DFT results

At the WC level, RuPt3 (space group Pm-3m) shows a bulk elastic modulus of 306 GPa.
According to rVV10, Zr2VS2Se4 (space group P3m1) has a cell volume per atom of 23.4 Å³ per atom.
At the HSE03 level, Ti₂Rh₂Co₂ZnAl (space group Pmmm) (remark: doubtful: it includes the strain energy of another functional's geometry) shows a ΔE vs. P4̄m2 order of 8.449 meV atom⁻¹.
According to GGA-PBEsol, the Au-Pb compound Au₂Pb₃ (space group P6₃/mmc) (under biaxial strain of +1% in the (0001) plane) has a cell volume per atom of 26.4 Å³ per atom.
At the MS-B86bl level, Hf2ZrCr3N6 (space group P-62m) shows a cell volume per atom of 10.1 Å³ per atom.
At the GGA-PBEsol level, cubic KNbO₃ (+2% uniaxial strain parallel to [001]) shows a median of the optical transition energies of 4.964 eV, a total energy per atom referenced to zero strain of 5.589 meV atom⁻¹ and a uniaxial stress (+ tensile, − compressive) of 7.106 GPa.
At the HSE06+BSE level, Mg6SnO8 (space group Fm-3m) (-1.5% biaxial strain in the (001) plane) shows a refractive index at λ = 589 nm from the Bethe–Salpeter equation of 1.832.
According to GGA-PBEsol, the Ir-Cu-Ni compound Ir₅Cu₂Ni (space group R3̄m) has a ΔEf of 0.32 eV atom⁻¹.